First-principles data

compound & system & method & remark & a_iso(⁶⁷Zn) [MHz] & ⁶⁷Zn HFC tensor principal value of least magnitude [MHz] & zinc-67 principal hyperfine parameter A of intermediate magnitude [MHz] & ⁶⁷Zn HFC tensor principal value of greatest magnitude [MHz] \\
\hline
non-crystalline In-Zn oxide of metal composition In:Zn = 1:1 & Zn atom (neighbours O at 1.96, 2.01 and 2.02 Å; H at 1.61 Å; nearest metal Zn at 2.78 Å; 1.61 Å from the defect) at an O vacancy holding one H (charge 0; as H on metal; the missing O was bonded to 1 In and 2 Zn; nearest metals Zn at 1.8 Å, Zn at 1.9 Å, In at 2.7 Å, Zn at 3.2 Å and Zn at 3.7 Å) & LAK on r²SCAN geometries & not checked against measurements; a learned potential made the glass; the isotropic part lacks core polarization; this form is never the stable one in HSE06 & 13.0 & 12.0 & 12.5 & 14.4 \\